isolated Pd atom on bare Ge(100) with tilted surface dimers in p(2×2) order, not restricted to non-reactive adsorption | rev-vdW-DF2 (remark: the same calculation in r2SCAN+rVV10 missed its lab check; an atom lies within the surface; it reacts with the surface, and a lower structure may well be missing) | −E_ads, relative to the free atom (positive for stable adsorption): 4.14 eV
single Mn atom adsorbed on clean TaC(100), no chemical reaction with the support | RPBE (remark: the same calculation in r2SCAN+rVV10 missed its lab check) | −E_ads, relative to the free atom (positive for stable adsorption): 1.69 eV